- β-Al0.75Ga1.25O3/β-Al0.75In0.25GaO3 interface, coherently strained to (010)-oriented β-Ga2O3: a dielectric-dependent hybrid+SOC conduction band discontinuity ΔE_c (positive if higher in β-Al0.75In0.25GaO3) -0.241 eV, calculated band gap of β-Al0.75Ga1.25O3 5.781 eV, calculated band gap of β-Al0.75In0.25GaO3 5.541 eV
- SrHfO3/BaTiO3 interface, coherently strained to (001)-oriented SrHfO3: a dielectric-dependent hybrid+SOC (remark: this method failed a lab check: barrier for electrons) conduction band discontinuity ΔE_c (positive if higher in BaTiO3) -2.471 eV
- AlP0.5625Sb0.4375/GaAs0.625P0.375 on GaAs(001): HSE06+SOC conduction band discontinuity ΔE_c (positive if higher in GaAs0.625P0.375) 0.251 eV, valence band discontinuity ΔE_v (positive if higher in AlP0.5625Sb0.4375) 0.121 eV, calculated band gap of AlP0.5625Sb0.4375 1.234 eV, calculated band gap of GaAs0.625P0.375 1.605 eV
- Al0.4375Ga0.5625N/Al0.6875Ga0.3125N interface, coherently strained to (0001)-oriented Al0.6875Ga0.3125N: HSE06+SOC conduction band discontinuity ΔE_c (positive if higher in Al0.6875Ga0.3125N) 0.337 eV, calculated band gap of Al0.4375Ga0.5625N 4.223 eV, calculated band gap of Al0.6875Ga0.3125N 4.749 eV